DFT results

LaYFe₂CSi₂ (Cm), -2.4% uniaxial deformation along [010] by HSE06 → mean density of states in a window of roughly ±0.2 eV centred on E_F 0.249 states/eV per atom, E_strained − E_unstrained 6.553 meV per atom, σ_uniaxial (tensile > 0) -5.265 GPa
ordered Ba₀.₅Sr₀.₅O₂ (C2/m), 8 GPa by PBEsol → lattice parameter along the a axis 6.488 Å, unit cell dimension b 5.055 Å, c-axis length 5.054 Å, density ρ 5.789 g/cm3, nearest-neighbor distance averaged over all atoms 1.818 Å, shortest Ba–neighbor distance in the first coordination shell 2.510 Å
ordered InAs₀.₅Sb₀.₅ (P4̄m2) by PBEsol → energy relative to the ordered R3m structure -3.667 meV per atom
PuCo₂ (Fd3̄m) by PBEsol (remark: doubtful) → density ρ 14.51 g/cm3, nearest-neighbor distance averaged over all atoms 2.587 Å, lattice parameter along the a axis 6.920 Å, avg. NN distance at the Co site (6 neighbors) 2.446 Å; vs experiment: density 13.35 g/cm³ (Cu2Mg type, X-ray), a = 7.075 Å (Cu2Mg type, X-ray diffraction)
ZnAl₄As₄Te (R3m), fixed ZnAl₄As₄Se cell by r²SCAN0 → calculated band-gap energy 2.69 eV
TaRu2CrN4 (R3m) by r²SCAN → density ρ 10.08 g/cm3, nearest-neighbor distance averaged over all atoms 2.093 Å, lattice parameter along the a axis 3.168 Å, c-axis length 27.92 Å, avg. NN distance at the Ru site (6 neighbors) 2.177 Å
Lu₆CN₂ (C2/m) by MACE-MPA-0 (machine-learned potential) → volume per atom 19.4 Å3/atom
ZrTi₂Pt₂NiGe₃ (P1), P1-ordered, unlike-pair fraction 56% by HSE06 → formation energy from the elements -0.97 eV atom⁻¹
Cs₂PtAs₂ (Cmcm) by PBEsol → formation energy from the elements -0.51 eV atom⁻¹
Mn₂GeCl₆ (C2/m) by MVS → total magnetic moment per atom 1.11 Bohr magnetons per atom
InAl3N3As (Cm), on the lattice of InAl3N3P by PET-OMat-S (machine-learned potential) → bulk modulus 103 GPa
Al₇PAs₆ (R3m), under biaxial strain of +2% in the (0001) plane, other dimensions fixed by r²SCAN → electron band mass 0.33 m₀
TiCo₂As₂ (P3̄m1), +0.5% uniaxial deformation along [11̄00] by PBEsol → volume per atom 14.3 Å3/atom
ordered BCl₁.₅I₁.₅ (P6̄), 1 GPa by HSE06+D3 → volume per atom 32.8 Å3/atom
Ba₂SnSeS₆ (Pmn2₁) by HSE06 → calculated band-gap energy 1.59 eV
ordered Mg₀.₄Hg₀.₄Zn₀.₂Te (I4̄m2), biaxially strained by +2% in the (001) plane by OFR2 → calculated direct band gap 0.744 eV
ordered PbCd₂Se₁.₅Te₁.₅ (Cm), 4.5 GPa by PBEsol → calculated band-gap energy 0.50 eV
CuHg₂InS₄ (Cm), biaxially strained by -2.4% in the (100) plane by vdW-DF-C09 → volume per atom 22.1 Å3/atom
Cr2FePt9 (P4/mmm) by PBEsol → lowest q = 0 optical phonon frequency ν_opt (minus sign if imaginary) 65.85 1/cm
Pb₃Mg₂S₅ (C2/m) by HSE06 → volume per atom 23.2 Å3/atom
CrNi₆Sb (P4/mmm) by r²SCAN → mean density of states in a window of roughly ±0.2 eV centred on E_F 0.905 states/eV per atom, spin polarization around the Fermi energy 36.68 %, maximum atom-resolved spin moment 2.598 μB
stannite Cu₂CdSiTe₄, biaxially strained by -1.2% in the (110) plane by HSE06 → volume per atom 27.8 Å3/atom
MgVIr₄Ga₂ (P4/mmm) by LDA → calculated band-gap energy 0.00 eV
LiNb₁₃O₃₃ (C2/m), +2.25% shear, axes [100] and [010] by r²SCAN+D3(BJ) (remark: doubtful: the cells may differ in a second way, such as a distortion that only some of them made, so their differences needn't come from the stated change) → electron band mass 0.89 m₀